BSb (boron antimonide) in R-3m, No. 166 by PBEsol => density of states within about 0.2 eV of the Fermi energy 0.072 states/eV per atom
Hf2VS3Se3 in P3m1, on the lattice of Hf2SnS3Se3 by optB88-vdW => density of states within about 0.2 eV of the Fermi energy 0.485 states/eV per atom, electron spin polarization in an energy window around EF 84.33 %, largest atomic spin magnetic moment 1.388 Bohr magnetons
HfAl2Si in I-4m2, No. 119 by TPSS => density of states within about 0.2 eV of the Fermi energy 0.245 states/eV per atom, mean magnitude of the group velocity on the Fermi surface 5.183 10⁵ m/s
CaInSeS in R3m, No. 160 by PET-MAD-S 1.6 (machine-learned potential) (remark: without LO-TO splitting) => highest Γ-point phonon frequency 224 cm⁻¹
Sr4AsI5 in C2/m, No. 12 by r2SCAN (remark: without LO-TO splitting) => highest Γ-point phonon frequency 158 cm⁻¹
Sn5Ge2Si3 in Imm2, -1.6% biaxial strain in the (100) plane by HSE06 => calculated VBM–CBM gap 0.00 eV
PdCuSc2 in Fm-3m by HSE06 => calculated VBM–CBM gap 0.00 eV
CuF3 (copper(III) fluoride) in P6_322, No. 182, -3% biaxial strain in (10-10), no Poisson relaxation by HSE06 => calculated minimum direct band gap 0.429 eV, strain energy per atom -49.21 meV/atom, average in-plane stress (σxx + σyy)/2 (tensile > 0) -5.351 GPa
ScInAl2N4 in P-4m2, No. 115, +1.2% equibiaxial strain in (100) by r2SCAN => strain energy per atom 3.821 meV/atom, average in-plane stress (σxx + σyy)/2 (tensile > 0) 4.162 GPa
MgZnCl4 in I-4, No. 82 by PBEsol => mean high-frequency relative permittivity 2.645, static refractive index n(0) averaged over directions 1.626, linear birefringence (e-ray index minus o-ray index) 0.018
CsLiPbF6 in P312 by SevenNet-l3i5 (machine-learned potential) => Voigt–Reuss–Hill shear modulus 9.45 GPa, Young's modulus (Voigt–Reuss–Hill average) 24.58 GPa, C11 38.05 GPa, C12 17.58 GPa, C13 12.33 GPa, C33 28.30 GPa
Be5Pt in F-43m, No. 216 by MS0 (remark: doubtful: the gap is so narrow that the bands may be crossed or inverted) => calculated VBM–CBM gap 0.06 eV
MgScAu2 in Fm-3m, No. 225 by PBEsol => mean atomic volume 18.0 Å³/atom
ScBiO4 in Cmmm by r2SCAN => shear sound speed (polycrystalline) 3.393 km/s, Debye temperature ΘD from the average sound velocity 479.9 K
Ge3SiO8 in Cmmm, No. 65 by PBEsol => lowest zone-center optical phonon frequency (negative if imaginary) 164.9 cm⁻¹, κl,avg (300 K) 34.64 W m-1 K-1, isotopically pure lattice thermal conductivity κ_pure at 300 K, averaged over x, y and z 36.24 W m-1 K-1
Zr2Pd4HgAu in Cmmm, No. 65 by rev-vdW-DF2 => formation enthalpy -0.65 eV per atom
MgZn2Sb2 in C2/m, No. 12 by PBEsol => mean atomic volume 23.0 Å³/atom
PbRhF6 in R-3 by PBEsol => lowest zone-center optical phonon frequency (negative if imaginary) 91.65 cm⁻¹
CaRuO4F in C2/m by PBEsol => mean atomic volume 17.0 Å³/atom
PtPd3 in I4/mmm, No. 139 by r2SCAN => mean atomic volume 15.0 Å³/atom
Ra2LaBiO6 in R-3, No. 148 by r2SCAN (remark: without LO-TO splitting) => highest Γ-point phonon frequency 651 cm⁻¹
Au2CuPSe4 in I-4, No. 82 by LDA => calculated VBM–CBM gap 0.00 eV
3R-molybdenum ditelluride, at 6 gigapascals by r²SCAN+rVV10 => ΔV/V -10.55 %
SbInSe2Te in Cm, No. 8, lattice parameters set to SbGaSe2Te values by r²SCAN+D3(BJ) (remark: without LO-TO splitting) => highest Γ-point phonon frequency 220 cm⁻¹
Zn2SiO4 (zinc silicate) in Imma, No. 74 by HSE06 => calculated VBM–CBM gap 4.00 eV; vs lab value: Zn2SiO4 (willemite, R-3): band gap 5.4 eV
face-centered cubic palladium by LDA => incompressibility 228 GPa; vs lab value: bulk modulus 193 GPa (fcc, 298 K, from elastic constants)
MgHf2C in R3m, No. 160 by optB88-vdW => calculated VBM–CBM gap 0.00 eV
SnTa2S4Se2 in C2/m, No. 12 by HISS => calculated VBM–CBM gap 0.00 eV
Al3NP2 in P3m1, at 20 GPa by HSE06 => mean atomic volume 14.6 Å³/atom
AlB2-type calcium disilicide by PBEsol => lowest zone-center optical phonon frequency (negative if imaginary) 59.98 cm⁻¹
CdThF6 in Fm-3m, No. 225 by PBEsol (remark: without LO-TO splitting) => highest Γ-point phonon frequency 584 cm⁻¹
Heusler MnCo2Si, +1% biaxial strain in (001), no Poisson relaxation by r2SCAN (remark: without LO-TO splitting) => highest Γ-point phonon frequency 315 cm⁻¹